Relaxed structures from a DFT study of interstitial C in Mg3CdTe4 (P-43m)

They can include metastable forms and reference structures, such as a clean host or a free molecule. Learned potentials proposed many of the starting structures, and made any amorphous part.

A periodic cell (CCd6Mg18Te24, charge -2), relaxed in r2SCAN+rVV10 with forces of up to 0.24 eV/Å left:
49
Lattice="6.4584 -6.4584 6.4584 6.4584 -6.4584 -6.4584 6.4584 12.9167 0" pbc="T T T"
Te 11.252 4.877 -4.92
Te 8.229 -4.886 -4.831
Te 8.251 1.489 -4.715
Mg 12.92 3.342 -3.293
Mg 9.653 6.557 -3.344
Mg 9.757 -6.601 -3.204
Mg 6.595 -3.336 -3.195
Mg 10.058 -0.173 -3.123
Mg 6.663 3.113 -3.096
Mg 11.847 -2.807 -2.737
C 10.322 -1.747 -1.666
Te 1.679 -1.631 -1.663
Te 11.217 1.986 -1.657
Te 8.124 -1.681 -1.563
Te 14.263 -1.636 -1.595
Te 4.977 1.461 -1.609
Te 14.559 4.792 -1.594
Te 8.228 4.883 -1.627
Te 11.327 8.04 -1.646
Te 11.408 -5.254 -1.494
Cd 11.815 -0.481 -0.445
Cd 6.535 6.608 -0.207
Mg 10.134 -3.187 -0.089
Mg 3.353 3.13 -0.11
Mg 3.287 -3.241 -0.042
Mg 15.966 -3.186 -0.015
Cd 6.518 -6.44 0.07
Mg 16.084 3.125 0.086
Cd 13.129 -6.697 0.182
Cd 6.715 0.05 0.185
Mg 9.636 3.29 0.183
Te 4.925 4.881 1.281
Te 14.385 1.52 1.519
Te 8.256 -4.797 1.57
Te 4.904 -1.696 1.59
Te 8.099 8.142 1.619
Te 11.331 -8.266 1.706
Te 11.275 4.932 1.74
Te 8.027 1.792 1.86
Te 11.339 -1.735 2.038
Mg 9.774 -6.485 3.188
Mg 6.506 -3.329 3.172
Mg 12.981 3.221 3.15
Mg 9.642 0.057 3.272
Mg 9.507 6.415 3.34
Te 8.14 -1.772 4.798
Te 11.234 1.789 4.8
Te 11.254 8.083 4.806
Cd 6.488 -6.436 6.411

A periodic cell (CCd6Mg18Te24, charge +2), relaxed in r2SCAN+rVV10 with forces of up to 0.15 eV/Å left:
49
Lattice="6.4584 -6.4584 6.4584 6.4584 -6.4584 -6.4584 6.4584 12.9167 0" pbc="T T T"
Cd 6.485 -6.477 -6.433
Te 8.199 1.613 -4.869
Te 8.096 -4.832 -4.792
Te 11.339 -1.587 -4.793
Te 11.341 4.836 -4.759
Mg 6.664 3.261 -3.26
Mg 9.664 -6.449 -3.193
Mg 6.476 -3.25 -3.209
Mg 12.949 -3.166 -3.2
Mg 9.781 0.054 -3.208
Mg 9.787 6.491 -3.17
Mg 12.948 3.25 -3.134
Te 4.646 1.878 -1.857
Te 11.363 -4.861 -1.677
Te 8.095 -1.567 -1.702
Te 1.664 -1.625 -1.615
Te 17.756 1.607 -1.597
Te 8.147 4.883 -1.611
Te 8.136 -8.055 -1.539
Te 4.897 -4.78 -1.54
Te 14.551 -1.637 -1.549
Te 11.31 1.634 -1.535
Mg 9.728 -3.207 -0.173
Mg 16.242 -3.173 0.019
Mg 16.136 3.163 0.01
Mg 9.77 3.339 0.007
Cd 6.505 6.503 0.02
Mg 9.656 9.67 0.018
Cd 6.478 -6.453 0.067
Cd 12.874 -6.385 0.107
Cd 12.971 0.027 0.069
Cd 6.657 -0.13 0.189
Mg 3.255 3.253 0.168
Te 11.337 -8.161 1.594
Te 4.771 -1.579 1.609
Te 8.108 1.758 1.606
Te 14.58 1.62 1.716
Te 11.319 4.886 1.718
Te 8.095 8.121 1.7
Te 8.278 -4.637 1.766
Te 11.154 -1.762 1.771
Mg 9.721 -6.591 3.196
Mg 6.313 -3.225 3.218
C 9.714 -3.199 3.231
Mg 9.717 0.185 3.215
Mg 12.952 3.253 3.256
Mg 9.656 6.475 3.288
Te 8.307 -1.806 4.625
Te 11.332 1.673 4.85

A periodic cell (CCd6Mg18Te24, charge +3, atomic moments summing to 0.5 μB), relaxed in r2SCAN+rVV10 with forces of up to 0.19 eV/Å left:
49
Lattice="6.4584 -6.4584 6.4584 6.4584 -6.4584 -6.4584 6.4584 12.9167 0" pbc="T T T"
Te 8.102 -4.784 -4.758
Te 8.328 1.901 -4.647
Te 11.008 4.567 -4.614
Mg 9.647 -0.202 -3.276
C 9.692 3.237 -3.299
Mg 9.669 6.678 -3.271
Mg 9.756 -6.399 -3.215
Mg 6.435 -3.198 -3.221
Mg 13.153 3.311 -3.231
Te 11.046 1.887 -1.973
Te 8.372 4.538 -1.962
Te 14.5 -1.509 -1.757
Te 11.241 -11.223 -1.627
Te 8.152 -7.979 -1.61
Te 4.822 -4.772 -1.639
Te 11.304 -4.716 -1.602
Te 8.046 -1.641 -1.622
Te 4.77 1.62 -1.642
Mg 16.099 -3.178 -0.273
Cd 12.729 -6.607 -0.193
Mg 9.719 -9.577 -0.002
Cd 6.447 -6.402 -0.027
Mg 9.591 -3.246 0.003
Mg 3.305 -3.134 -0.019
Cd 6.422 0.012 -0.035
Mg 3.211 3.198 -0.01
Mg 9.706 3.18 0.146
Cd 13.101 -0.163 0.205
Cd 6.14 6.844 0.315
Te 11.173 -1.574 1.569
Te 8.043 1.618 1.63
Te 14.515 1.765 1.575
Te 4.852 4.77 1.57
Te 11.289 4.871 1.591
Te 8.194 8.146 1.585
Te 11.295 -8.032 1.678
Te 8.036 -4.803 1.654
Te 4.835 -1.577 1.653
Mg 9.636 -6.422 3.204
Mg 6.445 -3.176 3.222
Mg 12.693 -3.212 3.184
Mg 9.617 0.016 3.216
Mg 6.476 3.233 3.204
Mg 12.899 3.333 3.192
Mg 9.755 6.5 3.179
Te 11.296 1.649 4.706
Te 14.549 4.818 4.821
Te 8.119 -1.625 4.85
Cd 6.751 -6.126 6.184

A periodic cell (CCd6Mg18Te24, charge +2), relaxed in r2SCAN+rVV10 with forces of up to 0.18 eV/Å left:
49
Lattice="6.4584 -6.4584 6.4584 6.4584 -6.4584 -6.4584 6.4584 12.9167 0" pbc="T T T"
Te 8.126 1.638 -4.863
Te 7.937 -4.771 -4.815
Te 11.32 4.865 -4.739
Te 11.164 -1.88 -4.518
Mg 9.469 -6.458 -3.32
Mg 6.248 -3.155 -3.32
Mg 13.008 3.267 -3.255
C 12.078 -3.26 -3.23
Mg 6.502 3.174 -3.21
Mg 9.629 6.458 -3.193
Mg 9.478 0.046 -3.077
Te 11.154 -4.508 -1.844
Te 11.409 1.53 -1.792
Te 7.858 -1.623 -1.654
Te 11.329 -11.18 -1.57
Te 8.056 -8.03 -1.572
Te 4.759 1.71 -1.613
Te 8.118 4.731 -1.577
Te 11.215 8.122 -1.64
Te 14.826 -1.523 -1.465
Mg 9.908 3.159 -0.15
Cd 12.936 -6.295 -0.134
Mg 3.01 3.15 -0.057
Mg 9.653 -9.644 0.022
Cd 6.258 0.013 0.027
Cd 12.917 0.005 0.013
Cd 12.797 6.475 0.02
Mg 9.651 9.7 0.006
Mg 16.332 -3.27 0.089
Mg 9.432 -3.058 0.059
Cd 6.576 6.295 0.174
Te 8.439 1.313 1.347
Te 11.238 -7.887 1.498
Te 8.014 -4.805 1.626
Te 11.376 -1.773 1.55
Te 14.54 1.633 1.636
Te 4.735 -1.6 1.712
Te 11.269 4.742 1.69
Te 8.146 8.053 1.679
Mg 7.713 3.26 3
Mg 9.638 -6.403 3.223
Mg 6.451 -3.172 3.244
Mg 9.918 -0.121 3.231
Mg 12.937 3.162 3.308
Mg 9.845 6.547 3.272
Te 8.089 -8.073 4.825
Te 8.107 -1.532 4.787
Te 11.388 1.472 4.963
Cd 12.871 6.425 6.433

A periodic cell (CCd6Mg18Te24, charge +1, atomic moments summing to 0.5 μB), relaxed in r2SCAN+rVV10 with forces of up to 0.31 eV/Å left:
49
Lattice="6.4584 -6.4584 6.4584 6.4584 -6.4584 -6.4584 6.4584 12.9167 0" pbc="T T T"
Te 11.605 4.53 -5.109
Te 11.189 -1.507 -4.949
Te 8.146 -4.833 -4.766
Te 7.71 1.518 -4.633
Mg 12.701 -3.198 -3.373
Mg 9.8 6.216 -3.43
Mg 9.652 0.062 -3.253
Mg 9.753 -6.489 -3.217
Mg 6.484 -3.263 -3.196
Mg 13.128 3.058 -3.209
Te 14.201 -1.416 -1.873
Te 11.335 7.887 -1.764
Te 1.855 -1.66 -1.667
Te 11.206 1.747 -1.691
Te 8.126 4.821 -1.701
Te 8.161 -8.141 -1.641
Te 11.244 -4.767 -1.602
Te 8.107 -1.608 -1.638
Te 4.783 1.638 -1.509
Mg 3.405 -3.336 -0.083
Mg 15.04 -3.246 -0.078
Cd 0.242 0.023 -0.101
Cd 12.746 -6.56 -0.007
Cd 6.535 -6.499 -0.001
C 17.108 -3.239 -0.011
Cd 6.511 0.005 0.048
Cd 12.734 0.114 0.009
Mg 16.177 3.133 -0.027
Mg 3.138 3.269 -0.005
Mg 9.664 3.282 0.027
Mg 9.681 -3.133 0.064
Cd 6.663 6.438 0.086
Te 8.138 -4.828 1.629
Te 4.863 -1.67 1.617
Te 14.623 1.492 1.591
Te 11.389 4.747 1.645
Te 11.235 -8.212 1.664
Te 8.085 1.715 1.694
Te 8.351 8.019 1.657
Te 11.179 -1.452 1.77
Mg 9.794 -6.41 3.2
Mg 6.516 -3.218 3.209
Mg 13.18 3.277 3.159
Mg 9.857 6.353 3.299
Mg 12.722 -3.146 3.357
Mg 9.686 0.251 3.438
Te 4.942 -4.862 4.835
Te 8.073 -1.546 4.819
Te 11.575 1.906 5.067

A periodic cell (CCd6Mg18Te24, charge +1, atomic moments summing to 0.5 μB), relaxed in r2SCAN+rVV10 with forces of up to 0.11 eV/Å left:
49
Lattice="6.4584 -6.4584 6.4584 6.4584 -6.4584 -6.4584 6.4584 12.9167 0" pbc="T T T"
Te 11.262 4.798 -4.872
Te 8.084 -4.841 -4.842
Te 11.167 -1.493 -4.715
Mg 13.327 3.5 -3.657
Mg 9.725 -6.413 -3.256
Mg 6.484 -3.213 -3.267
Mg 12.805 -3.185 -3.241
Mg 9.547 0.214 -3.123
Mg 9.775 6.408 -3.141
Te 4.918 -4.849 -1.65
Te 14.577 -1.669 -1.689
Te 8.02 4.802 -1.704
Te 8.156 -8.061 -1.625
Te 11.266 -4.814 -1.625
Te 8.056 -1.602 -1.633
Te 4.761 1.63 -1.581
C 10.306 1.622 -1.635
Te 12.23 1.918 -1.354
Mg 3.267 -3.264 -0.111
Mg 9.446 3.008 -0.146
Mg 9.757 -9.731 -0.039
Cd 12.889 -6.493 -0.022
Mg 9.603 -3.266 -0.049
Mg 16.151 -3.3 -0.043
Cd 6.374 -0.058 0.017
Cd 6.386 6.386 -0.013
Cd 12.873 6.391 0.047
Mg 3.216 3.283 0.055
Cd 13.31 -0.441 0.446
Te 11.182 4.648 1.494
Te 8.189 7.977 1.495
Te 11.26 -8.103 1.631
Te 8.061 -4.866 1.622
Te 14.459 -4.765 1.582
Te 4.754 -1.694 1.633
Te 11.154 -1.66 1.644
Te 7.951 1.602 1.682
Te 14.674 1.623 1.722
Mg 9.67 -6.461 3.234
Mg 12.801 -3.269 3.231
Mg 6.447 -3.249 3.2
Mg 12.874 3.214 3.183
Mg 9.761 6.383 3.154
Mg 9.602 0.024 3.252
Te 8.062 -1.666 4.82
Te 11.285 1.598 4.788
Te 14.524 4.784 4.782
Te 11.289 8.035 4.771
Cd 6.476 -6.466 6.42

A periodic cell (CCd6Mg18Te24, atomic moments summing to 1 μB), relaxed in r2SCAN+rVV10 with forces of up to 0.12 eV/Å left:
49
Lattice="6.4584 -6.4584 6.4584 6.4584 -6.4584 -6.4584 6.4584 12.9167 0" pbc="T T T"
Cd 6.467 -6.387 -6.365
Te 11.311 4.705 -4.902
Te 11.286 -1.607 -4.818
Te 7.921 -4.677 -4.645
Mg 9.418 6.124 -3.484
Mg 9.718 0.078 -3.262
Mg 13.032 3.177 -3.315
Mg 9.615 -6.327 -3.177
Mg 12.922 -3.181 -3.222
Mg 6.279 -2.979 -3
Te 8.196 -8.186 -1.658
Te 11.349 1.675 -1.678
Te 11.263 7.231 -1.693
Te 11.279 -4.748 -1.624
Te 14.565 -1.585 -1.646
Te 8.147 -1.477 -1.6
Te 4.717 1.627 -1.561
Te 8.004 4.677 -1.615
C 4.903 -3.656 -1.531
Mg 16.127 -3.276 -0.078
Mg 3.437 -3.011 -0.142
Mg 9.768 -9.726 0.025
Cd 12.899 -6.44 -0.039
Mg 9.663 -3.166 -0.018
Cd 12.901 0.014 -0.002
Mg 9.723 3.188 -0.006
Cd 6.525 6.454 0.033
Cd 6.447 0.05 0.053
Mg 3.145 3.233 0.105
Cd 13.119 6.157 0.213
Te 8.263 8.156 1.48
Te 11.226 -7.996 1.618
Te 8.041 -4.756 1.606
Te 14.52 -4.799 1.613
Te 11.283 -1.632 1.638
Te 14.539 1.66 1.64
Te 4.794 -1.491 1.745
Te 8.108 1.67 1.67
Te 11.27 4.708 1.747
Mg 9.607 -6.405 3.22
Mg 12.805 -3.324 3.243
Mg 6.407 -3.18 3.236
Mg 9.669 -0.026 3.227
Mg 9.694 6.5 3.197
Mg 12.934 3.18 3.352
Te 8.038 -8.007 4.848
Te 4.851 -4.842 4.819
Te 8.086 -1.646 4.838
Te 11.285 1.545 4.843

A periodic cell (CCd6Mg18Te24, atomic moments summing to 1 μB), relaxed in r2SCAN+rVV10 with forces of up to 0.22 eV/Å left:
49
Lattice="6.4584 -6.4584 6.4584 6.4584 -6.4584 -6.4584 6.4584 12.9167 0" pbc="T T T"
Te 11.272 4.82 -4.856
Te 8.055 -4.937 -4.688
Te 11.361 -1.61 -4.732
Te 8.111 1.716 -4.736
Mg 12.915 3.232 -3.272
Mg 9.679 6.446 -3.253
Mg 9.702 -6.557 -3.173
Mg 6.453 -3.242 -3.17
Mg 9.688 0.004 -3.201
Te 11.287 -4.801 -1.691
Te 14.662 -1.592 -1.655
Te 4.735 1.698 -1.666
Te 11.291 1.659 -1.652
Te 8.073 -1.604 -1.623
Te 14.562 4.739 -1.618
Te 8.098 4.851 -1.616
Te 11.257 8.065 -1.624
Cd 12.994 0.045 -0.077
Cd 6.4 0.067 -0.052
Cd 12.874 -12.874 -0.021
Mg 9.759 -9.708 -0.004
Mg 16.166 -3.262 -0.032
Mg 9.692 -3.215 -0.028
Mg 9.7 3.248 -0.011
Cd 12.904 6.397 -0.042
Cd 6.429 6.481 -0.03
Mg 9.664 9.674 -0.008
Cd 12.639 -6.186 0.295
Mg 3.373 3.052 0.311
Te 8.118 -4.892 1.533
Te 11.39 -1.642 1.504
Te 4.802 -1.609 1.566
Te 14.572 1.65 1.625
Te 8.065 1.673 1.566
Te 11.289 4.807 1.644
Te 8.085 8.076 1.623
Te 11.199 -8.1 1.771
Mg 6.654 -3.067 3.028
Mg 9.591 -0.148 2.996
Mg 12.857 3.148 3.239
Mg 9.779 6.534 3.217
Mg 9.558 -6.473 3.299
Mg 12.895 -3.152 3.267
Mg 6.566 3.26 3.265
C 8.21 -1.656 3.584
Te 4.96 -4.697 4.736
Te 11.158 1.497 4.749
Te 14.459 4.771 4.862
Te 7.934 -1.725 5.625

A periodic cell (CCd6Mg18Te24, charge -1, atomic moments summing to 0.5 μB), relaxed in r2SCAN+rVV10 with forces of up to 0.16 eV/Å left:
49
Lattice="6.4584 -6.4584 6.4584 6.4584 -6.4584 -6.4584 6.4584 12.9167 0" pbc="T T T"
Te 8.081 -4.834 -4.827
Te 11.157 -1.514 -4.845
Te 8.079 1.663 -4.814
Te 11.382 4.812 -4.793
Mg 9.745 -6.433 -3.268
Mg 6.482 -3.185 -3.265
Mg 9.744 6.451 -3.256
Mg 9.666 0.093 -3.157
Mg 12.982 3.164 -3.202
Te 11.365 -4.73 -1.761
Te 8.199 -8.099 -1.685
Te 4.869 -4.795 -1.665
Te 4.778 1.708 -1.669
Te 8.075 4.915 -1.676
Te 8.094 -1.616 -1.62
Te 11.205 1.778 -1.56
Te 1.719 -1.607 -1.535
Te 14.459 -1.525 -1.375
Mg 9.851 -9.739 -0.115
Cd 12.918 -6.382 -0.06
Cd 6.649 -6.342 -0.103
Cd 6.282 -0.052 -0.096
Cd 6.362 6.528 -0.065
Mg 9.797 -3.177 -0.045
Mg 3.178 3.266 0.03
Mg 16.137 -3.149 0.066
Cd 12.871 0.244 0.122
Mg 9.677 9.569 0.064
Mg 9.685 3.453 0.168
Te 8.159 1.387 1.539
Te 11.312 -8.053 1.586
Te 8.204 -4.735 1.623
Te 4.824 -1.71 1.648
Te 11.583 4.946 1.596
Te 11.303 -1.572 1.661
Te 14.679 1.75 1.674
C 8.17 3.542 1.737
Te 8.101 7.928 1.678
Mg 9.02 5.358 2.549
Mg 6.559 3.469 3.147
Mg 9.69 -6.476 3.209
Mg 12.943 -3.173 3.225
Mg 6.415 -3.342 3.287
Mg 9.745 -0.028 3.345
Mg 13.035 3.319 3.255
Te 11.152 7.914 4.64
Te 8.052 -1.651 4.814
Te 11.247 1.787 4.78
Cd 6.383 -6.367 6.377

A periodic cell (CCd6Mg18Te24, charge -1, atomic moments summing to 0.5 μB), relaxed in r2SCAN+rVV10 with forces of up to 0.12 eV/Å left:
49
Lattice="6.4584 -6.4584 6.4584 6.4584 -6.4584 -6.4584 6.4584 12.9167 0" pbc="T T T"
Cd 12.912 6.387 -6.378
Te 8.093 -4.932 -4.776
Te 8.275 1.568 -4.78
Te 11.175 4.8 -4.845
C 12.781 1.375 -4.733
Mg 10.886 0.624 -3.938
Mg 9.68 -6.577 -3.182
Mg 12.811 -3.365 -3.223
Mg 6.571 -3.202 -3.174
Mg 6.561 3.141 -3.2
Mg 12.68 3.06 -3.214
Mg 9.671 6.462 -3.22
Te 8.285 -1.569 -1.797
Te 4.861 -4.834 -1.674
Te 14.394 -1.622 -1.689
Te 4.866 1.513 -1.681
Te 11.313 -11.315 -1.555
Te 14.422 4.766 -1.637
Te 8.026 4.913 -1.581
Te 11.278 -4.965 -1.544
Te 11.121 1.665 -1.373
Mg 3.27 -3.204 -0.125
Mg 9.632 -3.228 -0.081
Mg 16.038 -3.21 -0.096
Cd 6.563 -0.194 -0.127
Mg 3.162 3.028 -0.083
Cd 6.462 -6.456 0.013
Mg 16.1 3.238 -0.024
Cd 6.259 6.48 -0.025
Cd 13.027 -6.508 0.088
Cd 12.843 -0.014 0.066
Mg 9.501 3.289 0.139
Te 11.31 -8.168 1.633
Te 8.096 -4.833 1.635
Te 4.838 -1.674 1.597
Te 7.991 1.523 1.648
Te 14.541 1.625 1.636
Te 4.734 4.523 1.555
Te 11.309 -1.78 1.656
Te 11.246 4.85 1.652
Te 8.409 8.384 1.937
Mg 9.699 -6.513 3.177
Mg 6.422 -3.283 3.22
Mg 9.649 -0.115 3.15
Mg 12.859 3.196 3.191
Mg 9.73 6.391 3.356
Te 11.123 1.649 4.674
Te 8.078 -1.718 4.815
Te 14.498 4.804 4.786

A periodic cell (CCd12Mg36Te48, charge -1, atomic moments summing to 0.4 μB), relaxed in r2SCAN+rVV10:
97
Lattice="6.4584 12.9167 6.4584 6.4584 6.4584 -12.9167 -6.4584 12.9167 -6.4584" pbc="T T T"
C 1.63 22.395 -17.712
Mg 3.248 12.936 -16.11
Mg -0.004 16.146 -16.118
Mg 3.217 25.765 -16.139
Mg 3.313 19.152 -16.039
Te 4.791 21.012 -14.566
Te 4.791 27.463 -14.552
Te 1.605 17.681 -14.449
Mg 3.243 9.695 -12.885
Cd 0.027 12.915 -12.886
Cd 6.453 12.877 -12.895
Mg -3.216 16.14 -12.889
Mg 3.25 16.12 -12.862
Cd -0.022 19.452 -12.939
Mg 3.214 22.625 -12.908
Cd 6.438 25.855 -12.921
Te 4.732 11.364 -11.265
Te 8.087 14.526 -11.255
Te -1.608 17.769 -11.305
Te 4.846 17.764 -11.271
Te 1.643 21.026 -11.26
Te 8.102 21.005 -11.269
Te 4.836 24.195 -11.27
Te 8.082 27.464 -11.253
Te 1.624 14.572 -11.246
Mg 6.604 9.807 -9.858
Mg 3.233 6.482 -9.651
Mg -0.005 9.692 -9.65
Mg 6.458 16.144 -9.679
Mg -0.02 16.164 -9.666
Mg 3.25 19.396 -9.681
Mg 9.692 19.373 -9.659
Mg 6.484 22.618 -9.679
Mg 3.244 25.828 -9.673
Mg 3.184 12.95 -9.636
Mg -3.216 12.97 -9.566
Te 4.918 8.166 -8.212
Te 1.584 11.321 -8.053
Te 4.818 14.581 -8.067
Te 8.071 17.748 -8.075
Te 1.671 17.752 -8.108
Te 4.834 21.045 -8.083
Te 11.288 20.989 -8.053
Te 1.642 24.205 -8.079
Te 8.109 24.2 -8.078
Te 4.832 27.449 -8.067
Te 8.077 11.339 -8.001
Te -1.704 14.719 -8.02
Mg 3.281 9.709 -6.546
Cd -0.112 12.991 -6.463
Mg 9.613 16.084 -6.455
Cd 12.777 19.15 -6.483
Cd 0.081 19.435 -6.492
Cd -0.011 6.457 -6.407
Mg -3.25 9.686 -6.434
Cd 6.434 12.944 -6.412
Mg 3.214 16.16 -6.429
Cd 6.442 19.391 -6.435
Mg 3.28 22.671 -6.428
Mg -3.387 16.403 -6.249
Te -4.442 13.861 -5.209
Te 1.716 8.106 -4.885
Te -1.533 11.166 -4.815
Te 4.805 11.276 -4.809
Te 1.625 14.543 -4.812
Te 8.063 14.546 -4.755
Te 11.154 17.634 -4.769
Te 4.824 17.745 -4.794
Te -1.487 17.854 -4.799
Te 1.714 21.027 -4.837
Te 8.082 21.018 -4.8
Te 4.835 24.249 -4.759
Mg 3.267 6.488 -3.261
Mg -0.009 22.531 -3.275
Mg 0.023 3.211 -3.19
Mg 0.094 9.618 -3.228
Mg 6.46 9.704 -3.219
Mg 3.214 12.91 -3.22
Mg 0.005 16.151 -3.224
Mg 6.456 16.169 -3.176
Mg 3.234 19.375 -3.195
Te 1.623 4.913 -1.717
Te 1.621 24.092 -1.708
Te -1.612 8.118 -1.62
Te 4.826 8.123 -1.621
Te 1.636 11.286 -1.609
Te 4.813 14.547 -1.614
Te 1.637 17.739 -1.603
Te 8.097 17.755 -1.59
Te 4.817 21 -1.595
Mg 3.208 9.677 0.029
Cd 6.458 12.915 0.024
Cd -0.015 12.953 -0.014
Mg 3.237 16.154 0.026
Te 4.813 11.273 1.647
Te 8.107 14.534 1.661
Te 4.821 17.729 1.68

A periodic cell (CCd12Mg36Te48, charge -1, atomic moments summing to 0.5 μB), relaxed in r2SCAN+rVV10:
97
Lattice="6.4584 12.9167 6.4584 6.4584 6.4584 -12.9167 -6.4584 12.9167 -6.4584" pbc="T T T"
Te 1.628 21.005 -17.721
Mg 0.023 16.193 -16.078
Te 4.823 14.583 -14.538
Te 1.646 17.797 -14.493
Te 4.815 27.492 -14.52
Mg 3.294 22.639 -12.966
Mg 3.298 9.726 -12.887
Cd 0.001 12.881 -12.882
Cd 6.464 12.961 -12.898
Mg -3.202 16.169 -12.888
Mg 3.232 16.16 -12.884
Cd 0.001 19.444 -12.875
Cd 6.431 25.954 -12.784
Te 1.644 14.536 -11.267
Te -1.62 17.774 -11.26
Te 4.849 17.78 -11.299
Te 1.692 21.07 -11.297
Te 4.851 11.332 -11.236
Te 8.06 14.606 -11.241
Te 8.129 20.976 -11.235
Te 4.833 24.196 -11.238
Te 8.13 27.546 -11.202
Mg 3.242 6.474 -9.653
Mg 6.48 9.713 -9.659
Mg 0.027 16.166 -9.689
Mg 3.248 19.402 -9.708
Mg 0.045 22.616 -9.675
Mg 6.5 22.611 -9.678
Mg 3.233 12.943 -9.613
Mg 9.634 12.964 -9.647
Mg 6.423 16.188 -9.635
Mg 3.251 25.798 -9.618
Te 1.632 17.797 -8.15
Te 4.821 8.139 -8.066
Te 1.604 11.272 -8.081
Te -1.683 14.605 -8.118
Te 8.154 17.745 -8.095
Te 4.853 21.026 -8.098
Te 8.127 24.199 -8.068
Te 4.846 27.473 -8.056
Te 8.065 11.327 -8.042
Te 4.754 14.646 -8.029
Te 1.664 24.163 -8.016
Cd -6.437 12.891 -6.455
Cd -0.143 12.883 -6.528
Cd -0.07 19.382 -6.513
Cd 6.616 19.506 -6.496
Mg 3.215 9.724 -6.418
Cd 6.411 13.01 -6.438
Mg -3.271 16.177 -6.436
Mg 9.695 16.159 -6.41
Mg 3.23 22.499 -6.38
Mg 3.198 16.339 -6.299
Te 1.751 14.267 -4.901
Te 5.122 17.796 -4.869
Te 1.604 8.108 -4.834
Te -1.675 11.242 -4.821
Te 4.859 11.286 -4.797
Te 8.146 14.522 -4.774
Te -1.752 17.825 -4.832
Te 11.295 17.752 -4.782
Te 1.664 20.82 -4.787
Te 8.169 21.096 -4.77
Te 4.831 24.155 -4.792
C 1.707 16.438 -4.709
Mg 2.568 18.258 -3.901
Mg 0.098 16.345 -3.299
Mg 0.019 3.245 -3.223
Mg -3.208 6.461 -3.217
Mg 3.203 6.486 -3.243
Mg 0.013 9.712 -3.219
Mg -3.202 12.929 -3.215
Mg 6.558 16.176 -3.195
Mg 0.072 22.501 -3.229
Mg 3.223 25.801 -3.229
Mg 3.339 12.87 -3.097
Mg 6.393 22.511 -3.124
Te 4.656 20.852 -1.801
Te 4.785 8.144 -1.672
Te -1.564 14.623 -1.735
Te 1.621 4.858 -1.627
Te 1.638 11.28 -1.589
Te 4.86 14.622 -1.599
Te 8.127 17.789 -1.564
Te 1.653 24.16 -1.622
Te 1.573 17.766 -1.362
Cd 6.364 19.504 -0.092
Mg 3.31 22.499 -0.071
Mg 3.233 9.695 0.044
Cd 6.474 12.933 0.01
Cd -0.004 12.995 -0.03
Mg 3.252 16.167 0.091
Te 4.901 11.243 1.65
Te 8.115 14.562 1.65
Te 4.881 17.783 1.657
Mg 3.304 12.883 3.233
Te 4.857 14.559 4.838

A periodic cell (CCd6Mg18Te24, charge -2), relaxed in r2SCAN+rVV10 with forces of up to 0.16 eV/Å left:
49
Lattice="6.4584 -6.4584 6.4584 6.4584 -6.4584 -6.4584 6.4584 12.9167 0" pbc="T T T"
Te 8.156 -4.809 -4.972
Te 11.053 -1.552 -4.937
Te 11.179 4.837 -4.905
Mg 6.446 -3.262 -3.376
Mg 9.65 -6.464 -3.306
Mg 9.556 0.067 -3.275
Mg 12.803 3.258 -3.273
Mg 9.617 6.526 -3.305
C 4.456 2.193 -2.019
Te 14.366 -1.687 -1.812
Te 7.936 4.938 -1.819
Te 11.273 -4.865 -1.732
Te 8.124 -1.788 -1.726
Te 11.126 1.717 -1.674
Te 14.482 4.844 -1.68
Te 11.281 8.087 -1.698
Te 17.67 1.569 -1.571
Te 6.006 1.842 -0.48
Mg 3.338 3.064 -0.47
Cd 12.86 0.052 -0.157
Mg 9.688 -3.318 -0.051
Mg 15.954 -3.214 -0.067
Mg 9.158 3.064 -0.142
Mg 9.611 9.677 -0.117
Mg 9.673 -9.592 0.007
Cd 12.865 -6.442 0.027
Cd 12.841 6.427 0.047
Cd 6.504 12.847 -0.021
Cd 6.446 6.442 0.053
Cd 6.878 -0.527 0.472
Te 11.248 -1.592 1.474
Te 14.465 1.7 1.546
Te 11.081 4.752 1.495
Te 8.094 -4.873 1.637
Te 8.068 8.132 1.644
Te 11.193 -7.974 1.726
Te 14.375 -4.721 1.679
Te 4.731 -1.848 1.709
Te 8.393 1.479 2.019
Mg 6.275 3.095 2.828
Mg 12.847 3.339 3.165
Mg 9.638 6.417 3.208
Mg 6.436 -3.362 3.271
Mg 12.425 -3.337 3.31
Mg 10.035 -5.918 3.526
Mg 9.926 -0.222 3.489
Te 8.169 -7.985 4.687
Te 7.952 -1.645 4.833
Te 11.338 1.726 4.912

A periodic cell (CCd6Mg18Te24, charge -2), relaxed in r2SCAN+rVV10 with forces of up to 0.18 eV/Å left:
49
Lattice="6.4584 -6.4584 6.4584 6.4584 -6.4584 -6.4584 6.4584 12.9167 0" pbc="T T T"
Te 8.188 -4.808 -4.875
Te 11.309 4.893 -4.935
Mg 9.776 -0.007 -3.383
Mg 6.659 3.248 -3.295
Mg 12.971 3.371 -3.304
Mg 9.792 -6.42 -3.223
Mg 6.505 -3.279 -3.237
Mg 9.763 6.481 -3.226
Te 11.488 -4.722 -1.781
Te 11.351 1.643 -1.815
Te 8.213 -1.66 -1.739
Te 4.94 1.652 -1.723
Te 11.365 -11.068 -1.587
Te 8.106 -7.981 -1.647
Te 4.933 -4.888 -1.574
Te 8.286 4.767 -1.606
Te 14.208 -1.418 -1.214
Mg 16.321 -3.037 -0.407
Mg 3.253 -3.166 -0.165
Mg 9.765 -3.304 -0.064
Cd 6.553 -0.043 -0.088
Cd 6.596 6.431 -0.059
Mg 9.718 -9.51 0.012
Cd 12.971 -6.369 -0.018
Mg 3.364 3.236 -0.049
Mg 10.146 3.322 0.06
Cd 12.622 0.307 0.32
Cd 12.469 5.944 0.292
C 11.652 4.19 1.246
Te 8.031 -4.897 1.468
Te 14.752 -4.732 1.464
Te 4.851 -1.611 1.542
Te 8.242 1.542 1.457
Te 8.108 8.254 1.544
Te 14.7 1.696 1.641
Te 4.999 4.782 1.595
Te 11.366 -8.002 1.681
Te 11.226 -1.692 1.739
Mg 12.819 3.404 2.806
Te 10.092 4.64 2.774
Mg 6.553 -3.206 3.097
Mg 6.975 3.424 3.102
Mg 9.663 -6.35 3.175
Mg 9.698 0.032 3.282
Mg 9.244 6.949 3.719
Te 11.497 1.59 4.722
Te 14.508 4.86 4.67
Te 8.118 -1.648 4.837
Cd 6.516 -6.409 6.378
